Simulation summary

* trigonal Al2GaP3 [P3m1], +1% uniaxial strain along [0001]: PBEsol energy relative to the unstrained cell 0.913 meV/atom, uniaxial stress, positive in tension 1.501 GPa
* WOCl4 [I4], +0.5% biaxial strain in the (001) plane: rVV10 energy relative to the unstrained cell 0.107 meV/atom, mean in-plane stress, positive in tension 0.145 GPa
* scheelite-type MoCaO4 [I4_1/a], -2% biaxial strain in the (001) plane: SCAN energy relative to the unstrained cell 6.440 meV/atom, mean in-plane stress, positive in tension -4.100 GPa
* Ti6Nb2VZn3 [Cmmm], -2.4% biaxial strain in the (001) plane: PET-OMat-S (machine-learned potential) energy relative to the unstrained cell 4.519 meV/atom, mean in-plane stress, positive in tension -2.091 GPa